DFT results

With r2SCAN, we obtain for an O atom (bonded to 2 In and 1 Ga; 2.40 Å from the defect) at interstitial H (charge -1; as H on metal; nearest metals Ga at 1.5 Å, In at 3.0 Å, Ga at 3.2 Å, Ga at 3.4 Å and Ga at 3.5 Å) in a-InGaZnO$_{4}$ at a low density of 4.75 g/cm³ (remark: such values missed their lab check; a learned potential made the glass; usually not the lowest form at this charge) a C_Q(¹⁷O) of 3.47 MHz and a quadrupolar asymmetry parameter η$_{Q}$ of 0.38.